[LAK on r2SCAN geometries] amorphous InGaZnO₄ generated with a cooling rate of 270 K/ps, Ga atom (bonded to 4 O; to 5 O without the defect; 3.27 Å from the defect) at an O vacancy holding one H (charge -1; as H on metal; the missing O was bonded to 2 In and 2 Zn; nearest metals Zn at 1.8 Å, In at 2.1 Å, Zn at 2.1 Å, In at 2.4 Å and Ga at 3.3 Å) (remark: such values missed their lab check; a learned potential made the glass; it may ionize in a larger cell; metals trap two of the electrons, and in HSE06 such forms are almost never as stable as charge +1): ⁷¹Ga quadrupolar coupling constant C_Q = 22.5 MHz
[HSE06 on r2SCAN geometries] a-InGaZnO (In:Ga:Zn = 2:1:3), Ga atom (bonded to 4 O; 3.70 Å from the defect) at interstitial H (charge +1; as a hydroxyl; nearest metals Zn at 2.3 Å, Zn at 2.4 Å, Ga at 2.5 Å, In at 2.9 Å and In at 2.9 Å) (remark: such values missed their lab check; a learned potential made the glass): ⁷¹Ga quadrupolar coupling constant C_Q = 21.0 MHz